| compound | symmetry | functional | theoretical VBM–CBM gap [eV] |
|---|---|---|---|
| orthorhombic Sr5Bi2O2 | No. 46 | HSE06 | 1.6 |